orthorhombic Pb₄SrSe₅ [Immm, No. 71]
functional: PBEsol
remark: doubtful
static dielectric constant: 79